compound, case, functional, remark, "core-level C 1s binding energy (from the vacuum level of the adsorbate-free surface, calibrated to one measured line) [eV]"
dehydrated amorphous SiO2 surface exposing strained silicon atoms and bearing 1.4 free OH groups per square nanometer, "C atom (bonded to 2 H, C and S) of intact adsorbed EtSH, adsorbate coverage of 0.69 per nm²", HSE06 ΔSCF on r2SCAN+rVV10 geometries, "its lab check passed, but had no case like this; one small patch, and a learned potential made the glass; the surface is metastable, as it has a lower form; at best metastable, as a reacted form is lower", 292.40